Computed values

LDA gives Sn4SSe2Te (Pm) a heat of formation of -0.35 eV atom⁻¹.

PBEsol predicts that orthorhombic Nb<sub>2</sub>O<sub>5</sub> (Pmm2) (-0.5% biaxial strain in the (010) plane) has a maximum first-shell bond length around niobium of 2.289 Å and an ε<sub>zz</sub> (z normal to the (010) plane) of 0.326 %.